Calculated properties

Task: estimate the r2SCAN result for vacancy-assisted Cd migration in MoP (space group P-6m2) (Mo-site substitutional–vacancy pair, vacancy also on the Mo site) (remark: a structure wasn't relaxed in its final electronic state).
Answer: Bader charge of Cd (in the lowest state) 0.67 e, magnetic moment of Cd (in the lowest state) 0 μB, relaxation volume (in the lowest state) 6.9 Å³, shortest Cd-P distance (in the lowest state) 2.57 Å and shortest Cd-Mo distance (in the lowest state) 3.15 Å

Q: What does r2SCAN give for a nearest-neighbor Br_{Te}–V_{Cd} pair in CdTe (charge -1, atom: Cd with 3 Te at 2.82 Å and 1 Br at 2.84 Å, 2.8 Å from the defect)?
A: The Bader charge of Cd (ground state) is 0.67 e and the change in the Bader charge of Cd (from the perfect crystal) is 0.07 e.

Task: estimate the r2SCAN result for migration of the Cd interstitial in V2N (space group P-31m).
Answer: Bader charge of Cd (at the transition state) -0.14 e, magnetic moment of Cd (at the transition state) 0 μB, relaxation volume (at the transition state) 18.3 Å³, shortest Cd-V distance (at the transition state) 2.27 Å and shortest Cd-N distance (at the transition state) 2.53 Å

Task: estimate the r2SCAN result for the point defect Cd_{Cu} in CuAl2 (space group I4/mcm).
Answer: Bader charge of Cd -1.48 e, magnetic moment of Cd 0 μB, shortest Cd-Cu distance 2.46 Å and shortest Cd-Al distance 2.71 Å

Q: What does r2SCAN+rVV10 give for one Cd atom on free-standing monolayer 1H-WS2 with O in place of one S of the upper face (where it lands from above)?
A: The Bader charge of Cd is 0.16 e, the Hirshfeld moment of Cd is 0.00 μB, the net spin moment is 0.0 μB and the shortest Cd-O distance is 2.67 Å.